Simulation summary

compound; symmetry; system; theory; calculated widest gap near the Fermi level [eV]; calculated gap between filled and empty levels [eV]
Zn₂CsBO₃Cl₂; R32; N replacing O, substitution level 1/12; r2SCAN; 2.280; 1.901